Computed values

compound	case	functional	remark	grafting energy per molecule from the vapour onto the ungrafted surface (favourable when negative) [eV]	WF of the uncoated surface [eV]
pristine (111) facet of Cu	ordered monolayer of the carboxylic acid C7H5F9O2 (R-COOH → RCOO* + ½ H2, R = 1H,1H,2H,2H-perfluorohexyl), 3.04 × 10¹⁴ molecules/cm², 1 per cell	r2SCAN+rVV10 on rev-vdW-DF2 geometries	not checked against measurements	-1.32	4.94